DFT results

r2SCAN+U run on Gd2MnCrO6 (P2_1/c) finished: Gd magnetic moment = 6.85 Bohr magnetons, Cr magnetic moment = -2.42 Bohr magnetons, Mn magnetic moment = -3.32 Bohr magnetons
r2SCAN+U+rVV10 run on MnFe2I8 (C2/m) finished: m_e* (DOS) = 3.6 m0, effective density of states for electrons at room temperature = 1.7e+20 per cm³, energy offset of the next same-spin conduction band = 0.05 eV, effective mass of holes = 5.3 m0, m_dh* = 4.2 m0, effective valence band density of states (300 K) = 2.1e+20 per cm³
r2SCAN+U run on CuMn(SeO4)2 (C2/m) finished: V/N = 12.9 Å3/atom
r2SCAN meta-GGA run on MnCo6As4 (P-6m2) finished: V/N = 12.6 Å3/atom
r2SCAN+U+rVV10 run on Cs6Fe2O5 (Cm) finished: avg. Bader vol. (Cs) = 33.8 Å^3, avg. Bader vol. (Fe) = 17.2 Å^3, avg. Bader vol. (O) = 17.8 Å^3
r2SCAN meta-GGA run on ZrVCu2Ge4 (P4mm) finished: spontaneous magnetization = 0.008 T, P(E_F) = -9 %
r2SCAN meta-GGA run on Cu3AgIn (C2/m) finished: silver electric field gradient (V_zz) = 2.32 ×10²¹ V/m², η_Q(Ag) = 0.24, indium electric field gradient (V_zz) = -10.1 ×10²¹ V/m², η_Q(In) = 0.31, magnitude of C_Q(In) = 188 MHz, highest ν_NQR(In) = 31.1 MHz
r2SCAN+U+rVV10 shifted to the HSE06 gap run on MnF3·3H2O (P21/c) finished: zero-frequency electronic refractive index = 1.47, high-frequency dielectric constant ε_∞ = 2.15, index of refraction n for 589 nm light = 1.48, long-wavelength birefringence = 0.043, optical anisotropy Δn (589 nm) = 0.050, constringence = 40
r2SCAN meta-GGA run on Na3GaCr2S6 (C2/m) finished: NN Cr–S separation = 2.44 Å, NN Ga–S separation = 2.47 Å, NN Na–S separation = 2.81 Å
HSE06 hybrid DFT run on Ba4AgAuO6 (Cmcm) finished: computed electronic band gap = 3.06 eV
r2SCAN meta-GGA run on CeMgPd5P2 (P4/mmm) finished: distance between nearest phosphorus atoms = 2.28 Å, NN Pd–P separation = 2.41 Å, NN Mg–Pd separation = 2.81 Å, distance between nearest palladium atoms = 2.81 Å, NN Ce–P separation = 3.13 Å
r2SCAN meta-GGA run on FeRh4Ge2 (R-3m) finished: V/N = 14.4 Å3/atom
r2SCAN meta-GGA run on Y3S2 (R-3m) finished: plasma energy ħω_p = 2.84 eV, √⟨v_F²⟩ = 4.80 ×10⁵ m/s, ρ_0 × λ = 31.3 ×10⁻¹⁶ Ω m², ω_p,min = 2.82 eV, ω_p,max = 2.90 eV, resistivity–mean free path product along the best axis = 29.4 ×10⁻¹⁶ Ω m²
r2SCAN meta-GGA run on Sr2Cu6As3 (P-62m) finished: ρ × λ (worst axis) = 212 ×10⁻¹⁶ Ω m²
r2SCAN+rVV10 run on BaGdAuSe2S (Cmcm) finished: magnitude of m_s(Gd) with SOC = 6.95 Bohr magnetons
r2SCAN meta-GGA run on Ba7Hf(BO3)6 (R-3) finished: computed electronic band gap = 4.90 eV
r2SCAN shifted to the HSE06 gap run on AcScO2S (P4mm) finished: refractive index perpendicular to the c axis at 589 nm = 2.15, refractive index for 589 nm light polarised parallel to the c-axis = 2.19
r2SCAN meta-GGA run on NbWIr6 (P-6m2) finished: V/N = 14.6 Å3/atom
r2SCAN meta-GGA run on Rh2SbTe3 (Pm) finished: mean atoms-in-molecules (AIM) charge on Rh = -0.30 e, mean atoms-in-molecules (AIM) charge on Sb = 0.43 e, mean atoms-in-molecules (AIM) charge on Te = 0.05 e
r2SCAN+U run on CsNiGaF6 (Imma) finished: energy above the convex hull = 0.0 meV atom⁻¹, calculated density = 4.61 g/cm³
r2SCAN+rVV10 run on KAs2F7 (P2_1/c) finished: electron mass parallel to the c-axis = 1.5 m0, b-axis electron effective mass = 4.0 m0, effective electron mass along a* = 34 m0
r2SCAN meta-GGA run on TaMn2Pt3 (P4/mmm) finished: plasma energy ħω_p = 3.50 eV, √⟨v_F²⟩ = 5.71 ×10⁵ m/s, ρ_0 × λ = 25.3 ×10⁻¹⁶ Ω m², ω_p,min = 2.44 eV, ω_p,max = 3.92 eV, resistivity–mean free path product along the best axis = 21.0 ×10⁻¹⁶ Ω m²
r2SCAN meta-GGA run on Ba3Y2O6 (I4/mmm) finished: m_e* (DOS) = 2.3 m0, effective density of states for electrons at room temperature = 8.7e+19 per cm³, energy separation to the next conduction band = 1.93 eV, effective mass of holes = 1.7 m0, m_dh* = 2.7 m0, effective valence band density of states (300 K) = 1.1e+20 per cm³
r2SCAN+rVV10 run on C13H14O2S2 (P-1) finished: electron occupation of the 2p subshell per carbon atom = 2.8, occupied C 2p band centre relative to the VBM = -5.00 eV, electron occupation of the 1s subshell per hydrogen atom = 0.7, occupied H 1s band centre relative to the VBM = -5.52 eV, electron occupation of the 2p subshell per oxygen atom = 4.6, occupied O 2p band centre relative to the VBM = -3.51 eV
r2SCAN+U+rVV10 run on LiTlCuBr4 (P-1) finished: electron occupation of the 6s subshell per thallium atom = 2.0, occupied Tl 6s band centre relative to the VBM = -3.39 eV, electron occupation of the 6p subshell per thallium atom = 0.8, electron occupation of the 3d subshell per copper atom = 9.5, occupied Cu 3d band centre relative to the VBM = -3.35 eV, electron occupation of the 4p subshell per bromine atom = 5.5
r2SCAN+rVV10 run on Sr3Th2HfP6 (C2/m) finished: a-axis hole mass m_h,a = 0.40 m0, b-axis hole mass m_h,b = 0.40 m0, hole effective mass m_h* normal to the (001) plane = 0.76 m0
r2SCAN meta-GGA run on Y2Ir4InSn3 (P-4m2) finished: electron occupation of the 4d subshell per yttrium atom = 1.8, barycentre of the filled part of the Y 4d band referenced to the Fermi energy = -2.55 eV, electron occupation of the 5d subshell per iridium atom = 8.2, barycentre of the filled part of the Ir 5d band referenced to the Fermi energy = -2.59 eV, electron occupation of the 5s subshell per indium atom = 1.1, barycentre of the filled part of the In 5s band referenced to the Fermi energy = -6.39 eV
r2SCAN+U run on La2NiTiO6 (R-3) finished: m_h (∥ ab) = 3.8 m0, hole effective mass along [001] = 3.4 m0
HSE06 hybrid DFT run on Hf2VTe4 (C2/m) finished: computed electronic band gap = 0.00 eV
r2SCAN meta-GGA run on Sc3Rh2PdSn3 (P-62m) finished: K_0 = 123 GPa
r2SCAN+rVV10 run on beta-potassium ditelluride finished: K_0 = 15 GPa
r2SCAN meta-GGA run on PbYIO6 (P-31c) finished: single-crystal elastic constant C11 = 192 GPa, single-crystal elastic constant C12 = 107 GPa, single-crystal elastic constant C13 = 55.6 GPa, single-crystal elastic constant C33 = 77.0 GPa, single-crystal elastic constant C44 = 38.1 GPa, single-crystal elastic constant C15 = 10.9 GPa